Computed values

| crystal | case | theory | remark | stable charge across the gap of monolayer WS2 [e] |
|---|---|---|---|---|
| O dangling bond (backed by three Hf) with added H near the interface of amorphous HfO2 on monolayer WS2 | 1.9 Å into the a-HfO2 from interface 1 | HSE06+D3(BJ) | one site in one model; shallow levels aren't counted; a lower structure may be missing | 0.00 |